First-principles data

## Au4Ti5N4 (R-3m, no. 166)
r2SCAN meta-GGA results
atomic volume: 13 A^3/atom

## Y2Ir3Ga3 (Im-3m, no. 229), nonmagnetic calculation
r2SCAN meta-GGA results
atomic volume: 19 A^3/atom

## Na4CoO4 (P-1)
r2SCAN meta-GGA results
calculated bandgap: 1.5 eV

## LiCr2F6 (C2/c, no. 15)
r2SCAN+U results
crystal density: 3.75 g/cm³
decomposition energy ΔEd (compound minus competing phases): -1 meV/atom